| Formula | Space group | Method | Heat of formation [eV/atom] |
|---|---|---|---|
| intermetallic Sc2Ag | I4/mmm, tetragonal | MS1 | -0.21 |